First-principles data

crystal  symmetry  case  theory  remark  result
orthorhombic Al1 Ga1 O3(100) surface  Pmn2_1, no. 31  6.1 Å film  PBE+D3(BJ)  doubtful: the cells may differ in a second way, such as a distortion that only some of them made, so their differences needn't come from the stated change  CBM depth below vacuum 4.12 eV
FeCoPd4  Cm  -  SevenNet-0 (machine-learned potential)  -  Debye temperature Θ_D from the average sound velocity 254.8 K